Calculated properties

Calculations on a (101) film of RbIF (about 8 Å thick (on the ordered crystal's own axes)) with HISS yield an ionization energy of 5.24 eV. Calculations on Ag₂HgGeS₂Se₂ (110) (space group Fmm2) (thickness t = 8.6 Å) with HSE06 hybrid DFT yield a calculated Eg^dir of 1.585 eV. With RPA@r²SCAN, we obtain for AgZnPS₂O₂ (space group C2) (remark: doubtful: it includes the strain energy of another functional's geometry) a ΔE_mix vs. I4̄ AgZnPO₄ and I4̄ AgZnPS₄ of 17.05 meV/atom. Calculations on cobalt monosilicide (space group R3̄m) with DFT-LDA yield a net magnetization of 0.15 μ_B/atom. Calculations on a (100) slab of CaPtAl (approx. thickness 7 Å, Ga instead of the outermost Al) with HSE06 hybrid DFT yield a density of states within about 0.2 eV of the Fermi energy of 0.326 states/eV per atom. With r2SCAN meta-GGA, we obtain for a substitutional gallium impurity at the silicon site (site 1 of 2) in delta′-strontium metasilicate (space group P2₁/c) (site fraction 1/8) a net μ_spin per cell of 1 μB and a maximum local spin moment of 0.545 μB. With MACE-MPA-0 (machine-learned potential), we obtain for a substitutional lead impurity at the arsenic site in Pt₅NiAs (space group Pmmm) (site fraction 1/4) a substitutional energy of 1.36 eV. Calculations on Cu substituting for Pd (13-fold site) in Pd6Al5 (space group C2/m) (1 in 18) with r2SCAN meta-GGA yield a length of lattice vector a of 7.250 Å, a lattice parameter b of 12.91 Å, a lattice parameter c of 4.308 Å, an average of the 13 shortest interatomic distances from the doping site of 2.791 Å and a ΔV/V (per-atom volumes) of -0.532 %. With optPBE-vdW, we obtain for CeAgAs₂ (100) (space group P4/nmm) (thickness t = 4.0 Å) a work function Φ of 4.30 eV. Calculations on the (11-20) surface of MgTi4InN2 (space group P-6m2) (6.1 Å film) with PBEsol+DMFT yield a maximum dynamically screened moment of a d shell in the paramagnetic state of 0.281 μB, a maximum short-time (τ = 0) d-shell moment of 1.594 μB and a m*/m_band of 1.233. Calculations on FrAlPo2 (space group C2/c) with HSE06 hybrid DFT yield a mean atomic volume of 46.1 A^3/atom. Calculations on Nb₄B₂SnAs (space group P6̄m2) with SOGGA yield a calculated VBM–CBM gap of 0.00 eV. With r2SCAN meta-GGA, we obtain for a substitutional boron impurity at the oxygen site in Ti₆CO₂ (space group P3̄1m) (site fraction 1/6) a density of states within about 0.4 eV of the Fermi energy of 0.771 states/eV per atom. With HSE12s, we obtain for a (0001) slab of Rh₂Co (thickness ≈ 13 Å, indexed as {111} in the underlying cubic cell) a density of states within about 0.2 eV of the Fermi energy of 0.392 states/eV per atom, a spin polarization near the Fermi level of -47.90 % and a maximum local spin moment of 2.434 μB. With mBEEF, we obtain for a neutral titanium-on-hafnium antisite in Hf₆TiN₇ (space group R3̄) (28-atom cell, chemical potentials of the pure elements) (remark: doubtful: it includes the strain energy of another functional's geometry) a formation energy of 0.14 eV. Calculations on a substitutional vanadium impurity at the niobium site (site 1 of 2) in Nb₂WMoSe₈ (space group P3m1) (site fraction 1/8) with HSE06 hybrid DFT yield a net μ_spin per cell of 0.017 μB and a maximum local spin moment of 1.748 μB. Calculations on V₅Cu (space group P2/m) with PET-OMAD-S (machine-learned potential) yield a shear modulus (VRH average) of 47.07 GPa, a Young's modulus (Voigt–Reuss–Hill average) of 129.3 GPa, a νH of 0.374, a polycrystalline longitudinal sound velocity of 5.793 km s⁻¹, a transverse acoustic velocity vT in polycrystalline form of 2.603 km s⁻¹ and a Debye temperature derived from elastic moduli of 374.8 K. Calculations on a substitutional iridium impurity at the cobalt site in Heusler FeCo₂Ge (site fraction 1/16) with r2SCAN meta-GGA (remark: doubtful: the average over energy may be far from the value at the Fermi level itself, and can even change the other way) yield a density of states within about 0.4 eV of the Fermi energy of 0.301 states/eV per atom and a spin polarization near the Fermi level of 0.72 %. With DFT-LDA, we obtain for a neutral Te interstitial in Mo4S7Te (space group Cm) (24-atom cell, from the pure elements) (remark: doubtful: it includes the strain energy of another functional's geometry) a formation energy of 2.20 eV. With GFN1-xTB (tight binding), we obtain for SnBGe₁₀ (space group P1) (long dopant–dopant distance) an energy change ΔE on forming the pair from isolated defects of -0.068 eV. Calculations on a neutral iron-on-germanium antisite in La₂Fe₂GeSi (space group P4mm) (24-atom cell, chemical potentials of the pure elements) with r²SCAN+rVV10 (remark: doubtful: the cells may be in different spin or electronic states, so their differences needn't come from the stated change) yield a formation energy of 1.07 eV. Calculations on Y₂Ga₃Al₃ (space group Pmmm) with N12-SX yield a density of states within about 0.4 eV of the Fermi energy of 0.282 states/eV per atom. With sX-LDA, we obtain for tetragonal sodium tetrahydridoborate (001) (space group P4₂/nmc) (thickness t = 11.6 Å) (remark: doubtful: it includes the strain energy of another functional's geometry) a surface energy of 0.24 J/m^2. Calculations on a substitutional antimony impurity at the selenium site (site 2 of 3) in TiMo₃S₅Se₃ (space group Cm) (site fraction 1/6) with r²SCAN+rVV10 yield a density of states within about 0.4 eV of the Fermi energy of 0.485 states/eV per atom.